Simulation summary

(0001) face of β-Si3N4 bearing 6.0 NH2 and 6.0 NH per 100 Å², reaction N-H* + SiH2Me2 → N-SiHMe2* + H2 (first ligand exchange), 1.50 nm² cell; r2SCAN+rVV10; d_TS(H-H) for the new bond: 1.33 Å; TS bond length of the new Si-N bond: 1.84 Å; TS bond length of the scissile N-H bond: 1.12 Å; TS bond length of the scissile Si-H bond: 2.13 Å; lower bound on the imaginary barrier frequency ω‡: 614 cm⁻¹
OH-terminated α-cristobalite SiO2(101) with 4.9 OH nm⁻² as single silanols, reaction O-H* + SiH2Me2 → O-SiHMe2* + H2 (first ligand exchange), 1.63 nm² cell; r2SCAN+rVV10; d_TS(H-H) for the new bond: 0.90 Å; TS bond length of the new Si-O bond: 2.14 Å; TS bond length of the scissile O-H bond: 1.37 Å; TS bond length of the scissile Si-H bond: 1.71 Å; lower bound on the imaginary barrier frequency ω‡: 915 cm⁻¹